According to r²SCAN+rVV10, SiHMe3 adsorbed on W(110), with half a layer of O in threefold hollows (2×1) (coverage 0.88 per nm², intact) has a shortest bond length between an H atom of the adsorbate and an W atom of the surface of 1.95 angstrom, a largest change in Si-H bond length on adsorption of 0.087 angstrom and a largest change in Si-C bond length on adsorption of -0.017 angstrom.
According to r²SCAN+rVV10, lone tantalum atom on a free-standing one-layer 1H-WSe2 membrane with one missing Se atom in the top face (adsorption site on approach from below) has a Bader charge of Ta of 0.72 e, a local magnetic moment on the Ta atom from Hirshfeld partitioning of 3.24 μ_B, a total spin moment M_tot of 3 μ_B and a d_min(Ta–Se) of 2.65 angstrom.
According to r²SCAN, an O atom (bonded to 3 In; 2.66 Å from the defect) at interstitial H (charge +1; as a hydroxyl; nearest metals Zn at 2.6 Å, In at 2.7 Å, Zn at 2.8 Å, In at 2.9 Å and In at 3.2 Å) in amorphous indium zinc oxide with an atomic In:Zn ratio of 5:1 (remark: not checked against measurements; a learned potential made the glass; without the cell's charged background, about 0.2 eV higher per unit of positive charge; with the core hole its sign may differ) has an initial-state contribution to the O 1s binding energy shift from the average over O atoms in the defect-free film of -0.09 eV and an initial-state contribution to the O 1s binding energy shift, referenced to the same atom with no defect present of 0.10 eV.
According to PBE0-D3(BJ)//ωB97X-D3(BJ), the vapor-phase conversion of RhCl(CO)2 into Rh(SiH3)2Cl(CO)2 via Si2H6 oxidative addition (remark: the same calculation in ωB97M-V missed its lab check on transition metals' reaction enthalpies) has a molar reaction enthalpy ΔrH at T = 298 K of -120.2 kJ mol⁻¹.
According to r²SCAN+rVV10, the etch step (*Ge)(*Si)SiCl2 + H(g) → (*Ge)SiHCl2 + *Si• (H• breaking the Si-Si back bond; once the site has reacted with 1 Cl2) on Si0.5Ge0.5(100)-(2×1), with one Cl on each dimer atom (A = 1.22 nm² per surface cell) (remark: includes the strain of a crowded layer; one random arrangement of the alloy; other bonds change too) has a zero-point energy correction to the reaction energy, from separated reactants to product of 0.21 eV.
At the LAK on r²SCAN geometries level, an O atom (bonded to 4 In; 2.58 Å from the defect) at interstitial H (charge -1; as H on metal; nearest metals In at 1.8 Å, In at 2.2 Å, In at 2.5 Å, In at 3.0 Å and In at 3.1 Å) in amorphous indium gallium oxide with an atomic In:Ga ratio of 3:1 (remark: such values missed their lab check; a learned potential made the glass; usually not the lowest form at this charge) shows a ¹⁷O QCC (C_Q) of 2.95 MHz.
According to PBEsol ΔSCF on r²SCAN+rVV10 geometries, a surface Al atom (bonded to 6 Ru and 3 Al, and to C and Ru of the adsorbate; level with the adsorbate-free surface's top heavy atom) beside intact adsorbed tricarbonyl(2,3-dimethylbutadiene)ruthenium on bare RuAl(110) (coverage 1.00 per nm²) (remark: its lab check passed, but had no case like this; at best metastable, as a reacted form is lower) has a XPS chemical shift of Al 2p3/2 from the substrate component of 0.45 eV.
At the r²SCAN level, wurtzite-type AlN with yttrium substituted on 16.7% of the cation sites ((0001) epitaxial film, -2% biaxial strain, alloy modeled by one Al40Y8N48 SQS) (remark: the same calculation in r2SCAN+rVV10 missed its lab check) shows an ion-clamped dielectric constant perpendicular to c of 4.68 and an εzz^∞ (z ∥ c) of 4.85.
According to r²SCAN, an O atom (bonded to 3 In and 1 Ga; 3.48 Å from the defect) at an O vacancy holding one H (charge +1; as H on metal; the missing O was bonded to 4 In; nearest metals In at 2.2 Å, In at 2.2 Å, In at 2.5 Å, In at 3.1 Å and Zn at 3.4 Å) in a-InGaZnO (In:Ga:Zn = 10:1:1) (remark: not checked against measurements; a learned potential made the glass; without the cell's charged background, about 0.2 eV higher per unit of positive charge; with the core hole its sign may differ) has an initial-state contribution to the O 1s binding energy shift from the average over O atoms in the defect-free film of -0.20 eV and an initial-state contribution to the O 1s binding energy shift, referenced to the same atom with no defect present of 0.01 eV.
According to r²SCAN+rVV10//rev-vdW-DF2, OH on the Al/Ir-terminated (110) surface of IrAl (remark: the same calculation in rev-vdW-DF2 missed its lab check) has a ΔE_form (ref. H2O(g) and H2(g)) of -0.68 eV.
At the harmonic transition-state theory on RPBE//rev-vdW-DF2 level, SiHF3(a) → SiF3(a) + H(a) on the Ru(0001) facet (remark: it probably has a faster way to split; no saddle was found on the path) shows a log10 of the reverse reaction rate per site in s⁻¹ at unit coverages and 300 °C of 4.7 and a log10 of the probability of reaction per surface impingement from the gas at 300 °C of -3.7.
According to transition-state theory on r²SCAN+rVV10, tetrakis(dimethylamido)hafnium adsorbed on a full inhibitor layer of hexamethyldisilazane (bound by SiMe3(NHSiMe3) + H* → SiC3H9* + SiC3H11N; 2.5 per nm²), less one molecule per cell, on amorphous HfO2 film surface with an areal OH density of 6.7/nm² (lateral cell area 1.19 nm², under 10 Pa of gas) (remark: not checked against measurements; one patch of a glass that a learned potential made; with estimated vibrations) has a lg θeq for molecular adsorption at 250 °C, with no reactions considered of -6.2.
According to PBEsol, the band of the bend of OH bonded to Si (mixed with the Si-O stretch of OH bonded to Si; the 3rd highest in wavenumber of 3 such; 2 modes per cell) at the reacting site after the step O-H* + SiMe3Cl → O-SiMe3* + HCl on amorphous SiO2 surface model (OH coverage = 4.1 nm⁻²) (A_cell = 1.5 nm²) (remark: not checked against measurements; one small patch, and a learned potential made the glass; the product may have lower forms; rough, from few k-points) has an IR intensity per cell summed over both in-plane directions of 690 km/mol.
At the harmonic transition-state theory on r²SCAN+rVV10//rev-vdW-DF2 level, the reaction MoCp(CO)2(NO)* + O* → Mo(cyclo[CCHCHCHCH])(CO)2(NO)* + OH* on Mo(321) (remark: the same calculation in rev-vdW-DF2 missed its lab check on barriers) shows a log10 k_fwd (s⁻¹ per site, unit coverages) at 200 °C of -7.9, a log10 k_fwd (s⁻¹ per site, unit coverages) at 300 °C of -4.3, a log10 k_fwd (s⁻¹ per site, unit coverages) at 400 °C of -1.7 and a log10 of the reverse reaction rate per site in s⁻¹ at unit coverages and 300 °C of -3.7.
At the LDA level, polar orthorhombic (Pca2_1) HfO2, Gd on 6.25% of cation sites, Ce on 3.12% of cation sites, compensating O vacancies on 1.56% of O sites (zero stress, one Hf29Gd2CeO63 special quasirandom structure (SQS)) shows an εr^S (static, mean) of 22.2, a static dielectric tensor component ε11 at fixed strain, with 1 along the long axis a of 19.7, an εb at fixed strain (static) of 23.8 and an ε33^S (static, polar axis c) of 23.0.
At the r²SCAN level, Te on Si's site at the extrinsic stacking fault on (111) in SiC in F-43m (charge 0) (remark: the charge may not stay on the guest) shows a net atomic charge of Te from Bader analysis, site nearest the fault plane of 1.26 e, a distance between tellurium and its closest atom, for Te on the site nearest the fault plane of 2.117 angstrom, a net atomic charge of Te from Bader analysis, far from the fault of 1.55 e, a shortest bond length of Te in the bulk-like region away from the fault of 2.056 angstrom and a relaxation volume Ω_rel in the bulk-like region distant from the fault of 8.2 Å³.